Calculated properties

methylated a-SiO2 slab modeling SiOCH, bearing 2.8 Si-CH3 groups and 1.4 OH groups per nm², reaction O-H* + Mo(C6H6)2 → O-Mo(C6H6)(C6H6·H)*, in-plane cell area 1.45 nm², pressure of the gas 10 Pa / transition-state theory on HSE06-D3(BJ)//r2SCAN+rVV10 (remark: r2SCAN+rVV10 missed its lab check on sticking probabilities; a lower path may exist; one patch of a glass that a learned potential made; the slab may have a lower form) / Arrhenius activation energy of the reaction from the adsorbed state (250 °C): 1.50 eV / log10 of the rate constant of the reaction from the adsorbed state in s⁻¹ (250 °C): -2.3 / log10 of the reverse rate constant in s⁻¹ (250 °C): 3.0